First-principles data

Formula & Functional & Remark & Result \\
\hline
orthorhombic Pd$_2$B(110)/trigonal SrMg$_2$N$_2$(0001) & r2SCAN+rVV10 & this method failed a lab check: work of separation & work per unit area to separate the interface into two free surfaces 1.72 J m⁻² \\
C49 ZrSi$_2$(001)/cubic MgPd(110) & r2SCAN+rVV10 & - & work per unit area to separate the interface into two free surfaces 2.42 J m⁻²; shortest interatomic distance across the interface 2.38 angstrom; work function difference (film minus the substrate) 0.30 eV \\
cubic ZnSe(110)/orthorhombic CaTiO$_3$(001) & r2SCAN+rVV10 & - & work per unit area to separate the interface into two free surfaces 0.99 J m⁻²; shortest interatomic distance across the interface 2.01 angstrom; interface dipole potential step ΔV 1.51 eV \\
ferroelectric orthorhombic HfO$_2$(100)/rhombohedral NiTiO$_3$(10$\bar{1}$1) & r2SCAN+rVV10 & - & work per unit area to separate the interface into two free surfaces 1.77 J m⁻²; shortest interatomic distance across the interface 1.96 angstrom; interface dipole potential step ΔV 0.96 eV \\
hexagonal Ta$_4$AlC$_3$(0001)/tetragonal MoSi$_2$(001) & r2SCAN+rVV10 & - & work per unit area to separate the interface into two free surfaces 4.46 J m⁻²; shortest interatomic distance across the interface 2.42 angstrom; work function difference (film minus the substrate) 0.33 eV \\
P63/mmc Cr2AlC(0001) on F-43m ZnTe(110) & r2SCAN+rVV10 & this method failed a lab check: work of separation & work per unit area to separate the interface into two free surfaces 2.25 J m⁻² \\
rhombohedral perovskite LaCuO$_3$(10$\bar{1}$4)/cubic SiC$_2$N$_4$(110) & r2SCAN+rVV10 & this method failed a lab check: work of separation & work per unit area to separate the interface into two free surfaces 0.71 J m⁻² \\
orthorhombic Ca$_3$VN$_3$(100)/tetragonal Zr$_3$GeO$_8$(001) & r2SCAN+rVV10 & - & work per unit area to separate the interface into two free surfaces 1.35 J m⁻²; shortest interatomic distance across the interface 2.18 angstrom; interface dipole potential step ΔV -1.96 eV \\
D0a Cu$_3$Al(100)/orthorhombic Si$_2$N$_2$O(010) & r2SCAN+rVV10 & this method failed a lab check: work of separation & work per unit area to separate the interface into two free surfaces 2.02 J m⁻² \\
P-43n Ag3PO4(110) on Fm-3m SrF2(110) & r2SCAN+rVV10 & - & work per unit area to separate the interface into two free surfaces 0.85 J m⁻²; shortest interatomic distance across the interface 2.26 angstrom; interface dipole potential step ΔV 1.47 eV \\
Fm-3m Co2FeAl(100) on P63mc ZnS(10-10) [4H polytype] & r2SCAN+rVV10 & this method failed a lab check: work of separation & work per unit area to separate the interface into two free surfaces 2.00 J m⁻² \\
Cmcm ZrTe5(010) on Pm-3m Ni3Si(100) & r2SCAN+rVV10 & - & work per unit area to separate the interface into two free surfaces 1.95 J m⁻²; shortest interatomic distance across the interface 2.39 angstrom; work function difference (film minus the substrate) -0.54 eV \\